Formula  Space group  Method  Remark  Direction-averaged hole mass m_h (harmonic mean) [m₀]
Ga2Y2BN5  Imm2  PBEsol  doubtful  1.037